Sn2SiS2Se4 (P3m1) by rVV10 => bulk modulus B_0 36 GPa
TiNi5Sb (P4/mmm) by PET-OMat-S (machine-learned potential) => bulk modulus B_0 153 GPa